Simulation summary

## gas-phase dissociative ionization e⁻ + WCp(CO)(NO) → WCp(NO) + CO⁺ + 2 e⁻
PBE0-D3(BJ)//ωB97X-D3(BJ) results
remark: not checked against measurements; the double hybrid and the other functionals disagree; a ground state's spin is unsure
0 K thermochemical threshold energy: 16.56 eV

## gas-phase dissociative ionization e⁻ + Te(NMe2)2 → Te(NMe2)⁺ + NMe2 + 2 e⁻
B2GP-PLYP-D3(BJ)//ωB97X-D3(BJ) results
remark: not checked against measurements
0 K thermochemical threshold energy: 9.15 eV

## gas-phase dissociative ionization e⁻ + PhEt → C8H9⁺ (SMILES C[CH]c1ccccc1) + H + 2 e⁻, parent molecule: ethylbenzene
r²SCAN-D4//ωB97X-D3(BJ) results
0 K thermochemical threshold energy: 10.28 eV

## dissociative electron capture by Ge(SH) to form Ge + SH⁻ in the gas phase
r²SCAN-D4//ωB97X-D3(BJ) results
remark: not checked against measurements; an atom's spin-orbit lowering may be too small
0 K thermochemical threshold energy: 1.23 eV

## the gas-phase dissociative electron attachment e⁻ + AlH2Et → AlH2 + C2H5⁻
B2GP-PLYP-D3(BJ)//ωB97X-D3(BJ) results
remark: not checked against measurements
0 K thermochemical threshold energy: 3.52 eV

## gas-phase dissociative ionization e⁻ + SiMe(NH2)3 → SiMe(NH2)2⁺ + NH2 + 2 e⁻
r²SCAN-D4//ωB97X-D3(BJ) results
remark: not checked against measurements
0 K thermochemical threshold energy: 9.98 eV

## gas-phase dissociative electron attachment e⁻ + ScCl2(OiPr) → ScCl2 + OiPr⁻
PBE0-D3(BJ)//ωB97X-D3(BJ) results
remark: not checked against measurements
0 K thermochemical threshold energy: 3.45 eV

## gas-phase dissociative ionization e⁻ + WCl5(NEtMe) → WCl4(NEtMe) + Cl⁺ + 2 e⁻
B2GP-PLYP-D3(BJ)//ωB97X-D3(BJ) results
remark: not checked against measurements
0 K thermochemical threshold energy: 15.36 eV

## reaction AlH(SiH$_3$)(g) + e⁻ → AlH⁻(g) + SiH$_3$(g)
B2GP-PLYP-D3(BJ)//ωB97X-D3(BJ) results
remark: not checked against measurements
0 K thermochemical threshold energy: 1.44 eV

## gas-phase dissociative ionization e⁻ + SiHMeCl2 → SiHMeCl + Cl⁺ + 2 e⁻
PBE0-D3(BJ)//ωB97X-D3(BJ) results
remark: not checked against measurements
0 K thermochemical threshold energy: 17.71 eV

## gas-phase dissociative electron attachment e⁻ + Hacac → CH3C(O)CHC(CH2)OH + H⁻, parent molecule: acetylacetone (enol)
PBE0-D3(BJ)//ωB97X-D3(BJ) results
remark: not checked against measurements
0 K thermochemical threshold energy: 3.16 eV

## O$_2$⁻ formation by electron attachment to gas-phase HO$_2$ with loss of a neutral hydrogen atom, parent molecule: hydroperoxyl radical
CCSD(T)//ωB97X-D3(BJ) results
remark: not checked against measurements
0 K thermochemical threshold energy: 1.65 eV

## the gas-phase dissociative electron attachment e⁻ + NI2 → NI + I⁻
PBE0-D3(BJ)//ωB97X-D3(BJ) results
remark: not checked against measurements
0 K thermochemical threshold energy: -1.66 eV

## gas-phase dissociative ionization e⁻ + Cu(acac)(SMe2) → Cu(acac) + Me2S⁺ + 2 e⁻, acac: acetylacetonato
PBE0-D3(BJ)//ωB97X-D3(BJ) results
remark: not checked against measurements
0 K thermochemical threshold energy: 9.80 eV

## the gas-phase ion-pair formation e⁻ + InClBr2 → InClBr⁺ + Br⁻ + e⁻
PBE0-D3(BJ)//ωB97X-D3(BJ) results
remark: not checked against measurements
0 K thermochemical threshold energy: 7.84 eV

## ion-pair production in the gas phase (e + TaHF$_2$ → TaHF⁺ + F⁻ + e)
CCSD(T)//ωB97X-D3(BJ) results
remark: not checked against measurements; a ground state's spin is unsure
0 K thermochemical threshold energy: 11.15 eV

## the gas-phase dissociative ionization e⁻ + Ga(iPr)2 → Ga(iPr) + iPr⁺ + 2 e⁻
r²SCAN-D4//ωB97X-D3(BJ) results
remark: not checked against measurements
0 K thermochemical threshold energy: 8.50 eV

## gas-phase ion-pair formation e⁻ + WCl5(NCMe) → WCl4(NCMe)⁺ + Cl⁻ + e⁻, NCMe: acetonitrile
r²SCAN-D4//ωB97X-D3(BJ) results
remark: not checked against measurements
0 K thermochemical threshold energy: 6.38 eV

## NH$_2$⁻ formation from gaseous Ga(NH$_2$)$_3$ by electron-induced ion-pair dissociation, leaving Ga(NH$_2$)$_2$⁺
PBE0-D3(BJ)//ωB97X-D3(BJ) results
remark: not checked against measurements
0 K thermochemical threshold energy: 9.76 eV

## ZrH$_2$Cl⁺ formation from gas-phase ZrH$_2$Cl$_2$ (e⁻ + ZrH$_2$Cl$_2$ → ZrH$_2$Cl⁺ + Cl + 2e⁻)
r²SCAN-D4//ωB97X-D3(BJ) results
remark: not checked against measurements
0 K thermochemical threshold energy: 12.73 eV

## the gas-phase dissociative ionization e⁻ + InPhCl2 → InPhCl + Cl⁺ + 2 e⁻
B2GP-PLYP-D3(BJ)//ωB97X-D3(BJ) results
remark: not checked against measurements
0 K thermochemical threshold energy: 16.79 eV

## CHI⁻ formation by electron attachment to gas-phase CHFI with loss of a neutral fluorine atom
ωB97M-V//ωB97X-D3(BJ) results
remark: not checked against measurements
0 K thermochemical threshold energy: 3.15 eV

## gas-phase dissociative electron attachment e⁻ + ZnCl(OtBu) → ZnCl + OtBu⁻
r²SCAN-D4//ωB97X-D3(BJ) results
remark: not checked against measurements
0 K thermochemical threshold energy: 1.77 eV

## the gas-phase dissociative electron attachment e⁻ + InEt2(hmds) → InEt(hmds) + C2H5⁻, hmds: bis(trimethylsilyl)amido
B2GP-PLYP-D3(BJ)//ωB97X-D3(BJ) results
remark: not checked against measurements
0 K thermochemical threshold energy: 2.77 eV

## ion-pair production in the gas phase (e + GeHI → GeH⁺ + I⁻ + e)
ωB97M-V//ωB97X-D3(BJ) results
remark: not checked against measurements
0 K thermochemical threshold energy: 7.46 eV

## gas-phase dissociative ionization e⁻ + tmeda → (CH3)2NCH2CH2N(CH2)CH3 + H⁺ + 2 e⁻, parent molecule: tetramethylethylenediamine
r²SCAN-D4//ωB97X-D3(BJ) results
0 K thermochemical threshold energy: 17.28 eV

## gas-phase dissociative ionization e⁻ + FeCp(NH2) → FeCp + NH2⁺ + 2 e⁻
B2GP-PLYP-D3(BJ)//ωB97X-D3(BJ) results
remark: not checked against measurements; a ground state's spin is unsure
0 K thermochemical threshold energy: 14.67 eV

## SF$_2$Br⁻ formation by electron attachment to gas-phase SF$_3$Br with loss of a neutral fluorine atom
PBE0-D3(BJ)//ωB97X-D3(BJ) results
remark: not checked against measurements
0 K thermochemical threshold energy: 0.16 eV

## appearance of H⁺ from gaseous FSO3H under electron impact (co-products: OSFO2 + 2 e⁻), parent molecule: fluorosulfonic acid
PBE0-D3(BJ)//ωB97X-D3(BJ) results
remark: not checked against measurements
0 K thermochemical threshold energy: 18.08 eV

## gas-phase dissociative electron attachment e⁻ + TiMeCl → TiCl + CH3⁻
B2GP-PLYP-D3(BJ)//ωB97X-D3(BJ) results
remark: not checked against measurements
0 K thermochemical threshold energy: 2.75 eV

## OH⁻ formation from gaseous V(OH)$_4$ by electron-induced ion-pair dissociation, leaving V(OH)$_3$⁺
PBE0-D3(BJ)//ωB97X-D3(BJ) results
remark: not checked against measurements
0 K thermochemical threshold energy: 9.84 eV

## gas-phase dissociative electron attachment e⁻ + ZnMe(CF3) → ZnMe⁻ + CF3
CCSD(T)//ωB97X-D3(BJ) results
remark: not checked against measurements
0 K thermochemical threshold energy: 2.50 eV